First-principles data

[r²SCAN+rVV10] P4O7 in P21/c: average atomic basin volume of phosphorus from Bader analysis = 11.3 Å^3, average atomic basin volume of oxygen from Bader analysis = 15.3 Å^3
[DFT-r2SCAN] BaMg2Zn9 in R-3m: average atomic basin volume of barium from Bader analysis = 23.9 Å^3, average atomic basin volume of magnesium from Bader analysis = 7.3 Å^3, average atomic basin volume of zinc from Bader analysis = 19.4 Å^3
[DFT-r2SCAN] Ir3Y7 in P63mc, No. 186: average atomic basin volume of yttrium from Bader analysis = 20.7 Å^3, average atomic basin volume of iridium from Bader analysis = 38.7 Å^3
[DFT-r2SCAN] Sn3Zn4MgSr2 in P-4m2, No. 115: average atomic basin volume of strontium from Bader analysis = 20.4 Å^3, average atomic basin volume of magnesium from Bader analysis = 8.7 Å^3, average atomic basin volume of zinc from Bader analysis = 22.7 Å^3, average atomic basin volume of tin from Bader analysis = 32.3 Å^3
[r²SCAN+rVV10] SrAgNaI4 in Imma, No. 74: average atomic basin volume of sodium from Bader analysis = 10.0 Å^3, average atomic basin volume of silver from Bader analysis = 26.0 Å^3, average atomic basin volume of strontium from Bader analysis = 20.3 Å^3, average atomic basin volume of iodine from Bader analysis = 53.3 Å^3
[r²SCAN+rVV10] C9H18N4O5 in P21, No. 4: average atomic basin volume of carbon from Bader analysis = 7.7 Å^3, average atomic basin volume of hydrogen from Bader analysis = 4.2 Å^3, average atomic basin volume of oxygen from Bader analysis = 18.3 Å^3, average atomic basin volume of nitrogen from Bader analysis = 14.2 Å^3
[DFT-r2SCAN] TiAgZn2 in P4/mmm: average atomic basin volume of titanium from Bader analysis = 12.3 Å^3, average atomic basin volume of silver from Bader analysis = 17.4 Å^3, average atomic basin volume of zinc from Bader analysis = 16.1 Å^3
[r²SCAN+rVV10] UAgSe3 in R-3, No. 148: average atomic basin volume of silver from Bader analysis = 19.8 Å^3, average atomic basin volume of uranium from Bader analysis = 19.7 Å^3, average atomic basin volume of selenium from Bader analysis = 30.9 Å^3
[r²SCAN+rVV10] NbRbOBr2Cl2 in C2, No. 5: average atomic basin volume of rubidium from Bader analysis = 26.5 Å^3, average atomic basin volume of niobium from Bader analysis = 10.9 Å^3, average atomic basin volume of oxygen from Bader analysis = 15.2 Å^3, average atomic basin volume of bromine from Bader analysis = 35.5 Å^3, average atomic basin volume of chlorine from Bader analysis = 30.1 Å^3
[r²SCAN+rVV10] BiSn3 in P4/mmm, No. 123: average atomic basin volume of tin from Bader analysis = 28.7 Å^3, average atomic basin volume of bismuth from Bader analysis = 32.1 Å^3
[DFT-r2SCAN] La3Mg2In3 in Immm: average atomic basin volume of lanthanum from Bader analysis = 27.1 Å^3, average atomic basin volume of magnesium from Bader analysis = 11.7 Å^3, average atomic basin volume of indium from Bader analysis = 40.1 Å^3
[DFT-r2SCAN] InAg6Mg8 in R-3, No. 148: average atomic basin volume of magnesium from Bader analysis = 8.2 Å^3, average atomic basin volume of silver from Bader analysis = 37.3 Å^3, average atomic basin volume of indium from Bader analysis = 24.9 Å^3
[DFT-r2SCAN] Pd3Ti2 in C2/m, No. 12: average atomic basin volume of titanium from Bader analysis = 10.3 Å^3, average atomic basin volume of palladium from Bader analysis = 18.6 Å^3
[DFT-r2SCAN] Au3Ni2Ti3 in P-62m, No. 189: average atomic basin volume of titanium from Bader analysis = 9.8 Å^3, average atomic basin volume of nickel from Bader analysis = 14.4 Å^3, average atomic basin volume of gold from Bader analysis = 21.1 Å^3
[DFT-r2SCAN] Mo5Zr in C2/m, No. 12: average atomic basin volume of zirconium from Bader analysis = 13.6 Å^3, average atomic basin volume of molybdenum from Bader analysis = 17.1 Å^3
[DFT-r2SCAN] Sn2Au2Pd3 in C2/m, No. 12: average atomic basin volume of palladium from Bader analysis = 16.5 Å^3, average atomic basin volume of gold from Bader analysis = 19.8 Å^3, average atomic basin volume of tin from Bader analysis = 16.8 Å^3
[DFT-r2SCAN] LiNa2K3TeO6 in Cc, No. 9: average atomic basin volume of potassium from Bader analysis = 19.2 Å^3, average atomic basin volume of sodium from Bader analysis = 8.3 Å^3, average atomic basin volume of lithium from Bader analysis = 2.9 Å^3, average atomic basin volume of tellurium from Bader analysis = 8.9 Å^3, average atomic basin volume of oxygen from Bader analysis = 16.6 Å^3
[r²SCAN+rVV10] C16H7CuN9 in P-1: average atomic basin volume of copper from Bader analysis = 10.9 Å^3, average atomic basin volume of carbon from Bader analysis = 9.8 Å^3, average atomic basin volume of nitrogen from Bader analysis = 18.0 Å^3, average atomic basin volume of hydrogen from Bader analysis = 5.6 Å^3
[r²SCAN+rVV10] BiBaAs2 in C2/m, No. 12: average atomic basin volume of barium from Bader analysis = 28.1 Å^3, average atomic basin volume of bismuth from Bader analysis = 31.8 Å^3, average atomic basin volume of arsenic from Bader analysis = 31.1 Å^3
[DFT-r2SCAN] IrCa2O4 in Pbca, No. 61: average atomic basin volume of calcium from Bader analysis = 11.8 Å^3, average atomic basin volume of iridium from Bader analysis = 12.1 Å^3, average atomic basin volume of oxygen from Bader analysis = 13.1 Å^3
[r²SCAN+rVV10] C16H14N2O6S2 in P21/c, No. 14: average atomic basin volume of carbon from Bader analysis = 10.6 Å^3, average atomic basin volume of hydrogen from Bader analysis = 5.6 Å^3, average atomic basin volume of oxygen from Bader analysis = 17.9 Å^3, average atomic basin volume of nitrogen from Bader analysis = 13.9 Å^3, average atomic basin volume of sulfur from Bader analysis = 5.6 Å^3
[r²SCAN+U] CrMgTlF6 in Ima2, No. 46: average atomic basin volume of thallium from Bader analysis = 33.6 Å^3, average atomic basin volume of magnesium from Bader analysis = 4.4 Å^3, average atomic basin volume of chromium from Bader analysis = 7.4 Å^3, average atomic basin volume of fluorine from Bader analysis = 14.6 Å^3
[r²SCAN+U] V2LiO5 in Pmn21, No. 31: average atomic basin volume of lithium from Bader analysis = 3.8 Å^3, average atomic basin volume of vanadium from Bader analysis = 7.3 Å^3, average atomic basin volume of oxygen from Bader analysis = 15.2 Å^3
[DFT-r2SCAN] PaSrNaO4 in Imma, No. 74: average atomic basin volume of sodium from Bader analysis = 11.1 Å^3, average atomic basin volume of strontium from Bader analysis = 17.7 Å^3, average atomic basin volume of protactinium from Bader analysis = 16.7 Å^3, average atomic basin volume of oxygen from Bader analysis = 20.1 Å^3